crystal	space group	functional	result
HfTiSi<sub>2</sub>C<sub>4</sub>	P3m1, #156	PET-OMat-S (machine-learned potential)	mean atomic volume 13 Å³/atom
InGa<sub>2</sub>Se<sub>4</sub>	P-42m, #111	r²SCAN	lattice parameter a 5.626 Å; lattice parameter c 6.157 Å; D<sub>calc</sub> 4.858 g/cm3; average nearest-neighbor distance 2.503 Å; distance from selenium to the closest atom in its first coordination shell 2.473 Å; longest center-to-vertex distance in the Se coordination polyhedron 2.687 Å